First-principles data

Q: What does MACE-MPA-0 (machine-learned potential) give for Sc2TiFeO6 [Amm2]?
A: The cell volume per atom is 17.1 Å3/atom.